cubic ruthenium monoaluminide (RuAl) [Pm-3m, no. 221], isolated [100] nanowire with a diameter of 0.48 nm, made, 4 atoms per unit cell, composition Al2Ru2
functional: RPBE on rescaled r²SCAN geometries
remark: this method missed its lab check on elements' work functions
Φ: 3.87 eV

cubic elemental rhodium (Rh) [Fm-3m, no. 225], isolated [111] nanowire with a diameter of 1.06 nm, made, 42 atoms per period
functional: PBEsol on rescaled r²SCAN geometries
remark: this method missed its lab check on elements' work functions
Φ: 4.73 eV

an adlayer of CN on Co(0001), 0.85 nm² cell
functional: rev-vdW-DF2
surface work function at 1.2 adsorbates/nm²: 5.33 eV
mean Bader charge per adsorbate at 1.2 per nm²: -0.94 e
surface work function at 2.4 adsorbates/nm²: 5.41 eV
mean Bader charge per adsorbate at 2.4 per nm²: -0.92 e
surface work function at 3.5 adsorbates/nm²: 5.61 eV
mean Bader charge per adsorbate at 3.5 per nm²: -0.92 e

an adlayer of NO on Hf/N-terminated HfN(100), 1.03 nm² cell
functional: rev-vdW-DF2
surface work function at 3.9 adsorbates/nm²: 5.74 eV
mean Bader charge per adsorbate at 3.9 per nm²: -1.21 e
surface work function at 4.9 adsorbates/nm²: 6.00 eV
mean Bader charge per adsorbate at 4.9 per nm²: -1.11 e

cubic cobalt monoaluminide (CoAl) [Pm-3m, no. 221], self-supporting film (orientation (111), thickness 3.02 nm), atomic layers: 37, termination: Al on both faces
functional: r²SCAN on rescaled PBEsol geometries
remark: this method missed its lab check on elements' work functions
Φ: 4.73 eV

lone Sr atom on free-standing graphene with a 4-vacancy cluster comprising one C site and its three adjacent sites, relaxed adsorbed position, 68 atoms per periodic cell of the sheet
functional: r²SCAN+rVV10
WF, atom side: 3.11 eV

cubic IrAl [Pm-3m, no. 221], self-supporting film (orientation (110), thickness 1.06 nm), slab of 5 atomic layers, ordered Cl adlayer (7.9 atoms/nm²) on the top surface
functional: PBEsol on rescaled r²SCAN geometries
remark: this method missed its lab check on elements' work functions
(Φ_top + Φ_bottom)/2: 5.12 eV

CoSi2 [Fm-3m], free-standing 1.23 nm thick (111) film, 12 atomic layers, both faces Si-terminated and cut 0.77 Å above the next Co layer
functional: RPBE on rescaled r²SCAN geometries
remark: this method missed its lab check on elements' work functions
Φ: 4.93 eV

pseudomorphic W overlayer on Zr(0001), 2-layer film
functional: r²SCAN+rVV10
remark: the slab's magnetism may be an artefact
electron work function: 4.26 eV
shortest distance between the first layer and substrate Zr atoms: 3.02 angstrom
surface-layer spin moment per atom, magnitude, from Hirshfeld analysis: 0.00 μB
d-band center (εd) of the topmost layer relative to EF: 0.19 eV

free-standing graphene with a Stone-Wales defect, in a periodic sheet of 72 atoms
functional: r²SCAN+rVV10
work function: 4.31 eV

clean Ru(0001), full inhibitor layer of FC6H4NH2 (bound by FC6H4NH2 → C6H5NF* + ½ H2), inhibitor coverage 2.5 nm⁻² (molecules), 1.57 nm² cell
functional: r²SCAN+rVV10
workfunction: 4.18 eV

HCOO overlayer on Mo(110), slab area 1.12 × 10⁻¹⁴ cm² per cell
functional: rev-vdW-DF2
surface work function at 0.9 adsorbates/nm²: 4.68 eV
mean Bader charge per adsorbate at 0.9 per nm²: -1.27 e
surface work function at 2.7 adsorbates/nm²: 4.44 eV
mean Bader charge per adsorbate at 2.7 per nm²: -1.28 e
surface work function at 3.6 adsorbates/nm²: 4.33 eV
mean Bader charge per adsorbate at 3.6 per nm²: -1.28 e

pseudomorphic Ti overlayer on Nb(100), 1 ML
functional: r²SCAN+rVV10
electron work function: 3.41 eV
shortest distance between the first layer and substrate Nb atoms: 2.76 angstrom
net Bader charge per atom of the first layer: 0.50 e
surface-layer spin moment per atom, magnitude, from Hirshfeld analysis: 0.00 μB
d-band center (εd) of the topmost layer relative to EF: 1.18 eV

cubic scandium trialuminide (Al3Sc) [Pm-3m, no. 221], isolated [100] nanowire with a diameter of 1.73 nm, made, 56 atoms per unit cell, composition Al42Sc14
functional: PBEsol on rescaled r²SCAN geometries
remark: this method missed its lab check on elements' work functions
Φ: 3.79 eV

cubic ruthenium monosilicide (RuSi) [Pm-3m, no. 221], isolated [100] nanowire with a diameter of 0.81 nm, made, 12 atoms per unit cell, composition Ru6Si6
functional: PBEsol on rescaled r²SCAN geometries
remark: this method missed its lab check on elements' work functions
Φ: 4.51 eV

I/Ni(111) adlayer system with atomic I, slab area 0.85 × 10⁻¹⁴ cm² per cell
functional: rev-vdW-DF2
surface work function at 1.2 adsorbates/nm²: 5.00 eV
mean Bader charge per adsorbate at 1.2 per nm²: -0.14 e
surface work function at 2.4 adsorbates/nm²: 4.78 eV
mean Bader charge per adsorbate at 2.4 per nm²: -0.16 e
surface work function at 3.5 adsorbates/nm²: 4.64 eV
mean Bader charge per adsorbate at 3.5 per nm²: -0.17 e